Computed values

According to r2SCAN+rVV10, Nb3Se4(10-10) on a MgAg(100) substrate has a work of separation of 1.27 J/m², a shortest distance across of 2.61 Å and a contact potential of -0.564 eV. At the r2SCAN+rVV10 level, Li(100) on a LaPb3(100) substrate shows a work of separation of 1.65 J/m², a shortest distance across of 2.87 Å and a contact potential of -1.12 eV. At the r2SCAN+rVV10 level, CaGeN2(110) on a RbTmO2(10-14) substrate shows a work of separation of 1.38 J/m², a shortest distance across of 1.93 Å and an interface dipole of 1.90 eV. According to r2SCAN+rVV10, Cu3VS4(110) on a K2S(110) substrate has a work of separation of 1.36 J/m², a shortest distance across of 2.17 Å and an interface dipole of 1.11 eV. According to r2SCAN+rVV10, Cu2ZnGeS4(001) on a Ca3BN3(110) substrate has a work of separation of 0.989 J/m², a shortest distance across of 1.85 Å and an interface dipole of 1.38 eV. According to r2SCAN+rVV10, ScNiSb(100) on a Sr2TiO4(001) substrate has a work of separation of 0.904 J/m², a shortest distance across of 1.89 Å and an interface dipole of 1.88 eV. At the r2SCAN+rVV10 level, FePt(001) on an As2Te3(201) substrate (remark: this method failed a lab check: work of separation) shows a work of separation of 2.53 J/m². According to r2SCAN+rVV10, RbYS2(10-11) on a SnO2(100) substrate has a work of separation of 0.638 J/m², a shortest distance across of 2.33 Å and an interface dipole of -2.22 eV.